Calculated properties

Compound	Symmetry	System	Method	Remark	Result	experiment
TiTaNb2N4	P4mm	-	HSE06	-	density of states N(E) averaged over approximately E<sub>F</sub> ± 0.2 eV 0.360 states/eV per atom	-
rhombohedral VCd<sub>3</sub>Ga<sub>3</sub>	R-3m	-	PBEsol	-	single-crystal elastic constant C33 151.1 GPa; single-crystal elastic constant C44 36.79 GPa; maximum phonon frequency at Γ (simulation cell) 250.7 cm⁻¹; ν (Hill average) 0.269; longitudinal sound speed in the polycrystalline material 4.459 km/s; v<sub>t</sub> (polycrystal) 2.508 km/s	-
rhombohedral GeTiTe<sub>3</sub>	R-3	atomically thin sheet, 1-layer slab	LDA	doubtful	workfunction 4.67 eV	-
tetragonal AgAlSe<sub>2</sub>	P-4m2	substitutional germanium impurity at the aluminum site (GeAl), sublattice concentration 1/8	HSE06	-	computed largest spacing between adjacent energy levels near the Fermi level 1.134 eV; computed electronic gap between occupied and empty levels 0.000 eV	undoped AgAlSe2 (chalcopyrite, I-42d): band gap = 2.55 eV